Calculated properties

a-Al₂O₃-coated a-InGaZn₄O₇, added N atom (bonded to 1 O at 1.35 Å and 2 In at 2.17 to 2.18 Å; 6.1 Å into the amorphous InGaZn4O7 from the interface) at N on O's site with added H (charge +3; spin moment 1 μB; 5.8 Å into the amorphous InGaZn4O7 from the interface) in a stack; hybrid DFT (HSE06) (remark: one small model of the interface; includes a wider rearrangement of the stack; atoms move off their sites); q_N (IAO, ground state) -0.35 e
zircon-type HfSiO₄, P replacing Si neighboring the O vacancy, net charge -1 e; DFT (r2SCAN); average partial charge from Bader analysis of 2 oxygen atoms 3.2 Å away from the defect center -1.49 e; Bader charge of one O atom 3.3 Å from the defect center (lower value of the 2 types at that distance) -1.51 e; Bader charge of one O atom 3.3 Å from the defect center (higher value of the 2 types at that distance) -1.44 e; atoms-in-molecules (AIM) charge of one hafnium atom 3.4 Å from the defect's center 2.72 e; average partial charge from Bader analysis of 2 oxygen atoms 3.7 Å away from the defect center -1.49 e; atoms-in-molecules (AIM) charge of one hafnium atom 4.1 Å from the defect's center 2.69 e
In₂O₃ in the amorphous state, mean spectrum of 8 random O atoms, defect-free quenched configuration #5, spectral broadening 1 eV, measured ZnO peak used as the energy calibration standard; r2SCAN with half a core hole (remark: such values missed their lab check; a learned potential made the glass); O K-edge onset energy (σ = 0.25 Mb) 531.24 eV; centre of gravity of the oxygen K-edge X-ray absorption spectrum over 528–548 eV 538.27 eV; E_peak (O K-edge XAS, peak 1 of 2) 533.5 eV; O K-edge XAS peak position (peak 2 of 2) 539.3 eV
HCHO* dissociation to CH₂* + O* on CH₂CHCH₂/Ru(0001) with 2.9 CH₂CHCH₂ species/nm², slab area 1.02 × 10⁻¹⁴ cm² per cell; harmonic transition-state theory on optB88-vdW//rev-vdW-DF2 (remark: the same calculation in rev-vdW-DF2 missed its lab check on clean surfaces' barriers; any barrier to entering the layer is left out); log10 γ (reaction probability per gas-phase collision with the surface, no blocking by the layer, 300 °C) 0.0
reaction H₂O + [SiF₃(BH₃)]⁻ → SiF₃(OH) + [BH₄]⁻ in aqueous solution, pure water as a continuum only, non-dissociated solutes at 1 mol/L; DLPNO-CCSD(T)/CBS//B3LYP-D4 plus ωB97M-V/SMD solvation (remark: checked against only a few measurements); ΔG of reaction (25 °C) -54.5 kJ/mol
tetragonal GeO₂, Si replacing Ge neighboring the O vacancy, charge 0, C2v symmetry, local vibrational mode: the 2nd highest of 2, in a phonon gap; DFT (r2SCAN) (remark: may lie within the host's longitudinal optical band); fractional contribution of the defect's silicon atom to the kinetic energy of the mode 0.27; mode KE fraction on one nearby O 0.07; mode kinetic energy fraction on O at 1.67 Å from the defect's Si 0.06; fraction of the mode's kinetic energy on an O atom 1.76 Å from the defect's Si (largest fraction among 3 such atoms) 0.05; mode kinetic energy fraction on O at 1.77 Å from the defect's Si 0.04; fractional contribution to the mode's kinetic energy from the 2nd largest contributor of 3 oxygen atoms 1.76 Å from the defect's silicon 0.04
amorphous multicomponent oxide with In, Ga and Zn cations in a mole ratio of 3:2:1, Ga atom (bonded to 5 O; 3.81 Å from the defect) at an O vacancy holding one H (charge -1; as H on metal; the missing O was bonded to 2 In, 1 Ga and 1 Zn; nearest metals Zn at 1.8 Å, Ga at 2.0 Å, In at 2.2 Å, In at 2.6 Å and In at 3.3 Å); LAK on r2SCAN geometries (remark: such values missed their lab check; a learned potential made the glass; it may ionize in a larger cell; metals trap two of the electrons, and in HSE06 such forms are almost never as stable as charge +1; includes a lasting rearrangement of the glass); ⁷¹Ga quadrupole coupling constant (C_Q) -18.1 MHz
initially bare Si₀.₅Ge₀.₅(100)-p(2×2) with buckled dimers after adsorption of 3.3 O per nm², reaction O(g) → O(surface), periodic surface cell, 1.23 nm² in area; HSE06//r2SCAN+rVV10 (remark: r2SCAN+rVV10 missed its lab check on metals; a rebuilt layer, which a real surface needn't reach; one random arrangement of the alloy); average ΔE of reaction over the coverage range from zero to the present coverage -6.52 eV
hydroxylated α-cristobalite SiO₂(101) (single silanols, 4.9 OH/nm²), C atom (in C2H6AlO; bonded to 3 H and Al) of the adsorbed product of the step O-AlMe2* + N2O → O-AlMe(OMe)* + N2 (earlier: AlMe3 monomer binds at O-H and loses Me as CH4), surface coverage 0.61 nm⁻²; r2SCAN on r2SCAN+rVV10 geometries (remark: the product may have lower forms); atoms-in-molecules (AIM) charge on C in the ground state -0.71 e; final-state Bader charge of C, including the core-hole charge -1.37 e; increase in the adsorbate's Bader electron population with the core hole (an overestimate of the charge transfer) 0.09
aq. HO₂⁻ oxidation of SiF₃-SiH₃ (Si-Si bond, Si cluster model), microsolvated by 3 additional H2O, c(etchant) = 1 mol/L, oxidation in multiple steps; r2SCAN-D4/SMD//B3LYP-D4 (remark: this method missed its lab check; in ωB97M-V/SMD it lies below a neighboring minimum, so is no barrier from that side); free energy of the third transition state (Si-O bond breaking) with respect to the isolated reactants at 25 °C -38.9 kJ/mol
monoclinic HfO₂ (No. 14), Al replacing Hf neighboring Al replacing Hf, μ_tot(q = +1) = 1 μB, μ_tot(q = 0) = 0 μB; HISS (remark: the same atoms are lower as another defect; such values missed their lab check); reorganisation energy λ for q = +1, starting at the q = 0 equilibrium geometry 1.54 eV; S (q = +1, from the q = 0 geometry) 46; ħω_eff, charge state q = +1, along the +1/0 configuration coordinate 30 meV; reorganisation energy λ for q = 0, starting at the q = +1 equilibrium geometry 1.64 eV; S (q = 0, from the q = +1 geometry) 50; ħω_eff, charge state q = 0, along the +1/0 configuration coordinate 29 meV
GeSe in the amorphous state, reaction Ge-Se + CH3OH → Ge-OCH3 + H-Se of one molecule with one Ge-Se bond, for cleavage of one 2.36 Å bond selected for a low transition-state energy, where the attacked Ge has 4 Se neighbors and the departing Se has 2 Ge neighbors, with an Ge–Se–Ge angle of 97°; rev-vdW-DF2 on r2SCAN+rVV10 geometries (remark: not checked against measurements; a learned potential made the glass); reactant complex energy with respect to the isolated molecule and the empty glass -0.71 eV
amorphous Ga-Zn mixed oxide with a molar Ga-to-Zn ratio of 5:1, Ga atom (bonded to 4 O at 1.80 to 1.93 Å), defect-free quenched configuration #7; LAK on r2SCAN geometries (remark: such values missed their lab check; a learned potential made the glass); ⁷¹Ga quadrupole coupling constant (C_Q) -19.1 MHz
amorphous Ga-Zn mixed oxide with a molar Ga-to-Zn ratio of 2:1, H atom (neighbours Ga at 1.56 Å (which has 3 O); nearest O at 2.75 and 2.75 Å) at an O vacancy holding two H (charge 0; as two H on metals; the missing O was bonded to 2 Ga and 1 Zn; nearest metals Ga at 2.0 Å, Zn at 2.0 Å, Ga at 2.3 Å, Ga at 3.2 Å and Ga at 3.2 Å); DFT (r2SCAN) (remark: such values missed their lab check, which had only other elements; a learned potential made the glass); C_Q(²H) 0.076 MHz; quadrupole asymmetry parameter η 0.03
Mo substituting for Al at the coincidence interface of Al3Sc(111) with N-terminated WC-type TaN(0001), most stable site, one solute atom per 0.87 nm², matched at 1:4 surface cells, rotated by 0°, TaN strained by -1.6% and -1.6%; DFT (r2SCAN) (remark: an idealized interface, with no sites tried inside the TaN; a lower, rearranged form isn't counted); r_min(Mo–Al) measured from the solute 2.77 Å; r_min(Mo–Sc) measured from the solute 2.81 Å; Bader partial charge of the Mo impurity atom -1.38 e; atomic volume of the Mo solute (Voronoi) 16.2 Å³
GaF3(01-12) at its sixfold site, ligand transfer F* + SiHCl(CH3)2 → Cl* + SiHF(CH3)2, which hands Cl to a top Ga atom (originally bonded to 6 F), 2.01 nm² cell; transition-state theory on ωB97M-V//r2SCAN+rVV10 (remark: r2SCAN+rVV10 missed its lab check on barriers; a lower path may exist); log10 of the rate of passing over the activation barrier in s⁻¹ per available site, gas reactant at 1 Torr, 150 °C 2.6; log10 of the rate of passing over the activation barrier in s⁻¹ per available site, gas reactant at 1 Torr, 250 °C 2.2; log10 of the rate of passing over the activation barrier in s⁻¹ per available site, gas reactant at 1 Torr, 350 °C 1.9; log10 of the rate constant (s⁻¹) from the adsorbed state at 150 °C 2.7; log10 of the rate constant (s⁻¹) from the adsorbed state at 250 °C 4.6; log10 of the rate constant (s⁻¹) from the adsorbed state at 350 °C 5.9